Computed values

Q: What does PET-OMAD-S (machine-learned potential) give for LiNbS3 [Amm2]?
A: The ΔEf is -0.8 eV/atom.

Q: What does MS0 give for Hf₂Pt₃Ni₃ [Pmmm] (remark: doubtful: it includes the strain energy of another functional's geometry)?
A: The ΔEf is -0.9 eV/atom.